[optB88-vdW//rev-vdW-DF2] reaction Mo(CH2CHCH2)Cp(CO)2* → MoCp(CO)2* + CH2CHCH2* on Mo(110) precovered with 1.7 (Cp) per nm², A = 1.75 nm² (remark: the same calculation in rev-vdW-DF2 missed its lab check on clean surfaces' barriers; no saddle, as the path falls straight to the products): energy of the proposed path's top relative to the gas-phase reactant = -4.81 eV